- monoclinic C<sub>8</sub>H<sub>5</sub>NiS<sub>3</sub>Se<sub>2</sub> (P2<sub>1</sub>): r²SCAN+rVV10 shifted to the HSE06 gap real part of the refractive index for E ∥ b at 589 nm 1.99, principal refractive index at 589 nm (15° from a) 2.74, RI at 589 nm (24° from the c axis) 4.92
- monoclinic AgInI<sub>2</sub> (C2/m): r²SCAN+rVV10 shifted to the HSE06 gap RI at 589 nm (13° from the c axis) 2.59, real part of the refractive index for E ∥ b at 589 nm 2.70, principal refractive index at 589 nm (17° from a) 2.83
- HfSiTe4 (Cmc21): r²SCAN+rVV10 shifted to the HSE06 gap n<sub>a</sub>(589 nm) 4.21, real part of the refractive index for E ∥ b at 589 nm 3.83, refractive index at 589 nm for light polarized along c 4.37
- C20H18Cl4N8Pd2 (P-1): r²SCAN+rVV10 shifted to the HSE06 gap RI at 589 nm (53° from the c axis) 1.71, principal refractive index at 589 nm (34° from a) 1.89, index of refraction at 35° to the b-axis for a wavelength of 589 nm 1.96
- tetragonal NaAgAl<sub>2</sub>S<sub>4</sub> (I-42m): r²SCAN shifted to the HSE06 gap ordinary refractive index at 589 nm 2.17, refractive index at 589 nm for light polarized along c 2.24
- triclinic MgCrSF<sub>5</sub> (P1): r²SCAN+U shifted to the HSE06 gap principal refractive index at 589 nm (60° from a) 1.45, index of refraction at 25° to the b-axis for a wavelength of 589 nm 1.46, principal refractive index at 589 nm (32° from a) 1.68
- C9H9N5O3 (Cc): r²SCAN+rVV10 shifted to the HSE06 gap RI at 589 nm (32° from the c axis) 1.57, principal refractive index at 589 nm (27° from a) 1.87, real part of the refractive index for E ∥ b at 589 nm 1.89
- CsRbHBr3 (Cmcm): r²SCAN+rVV10 shifted to the HSE06 gap n<sub>a</sub>(589 nm) 1.60, real part of the refractive index for E ∥ b at 589 nm 1.59, refractive index at 589 nm for light polarized along c 1.75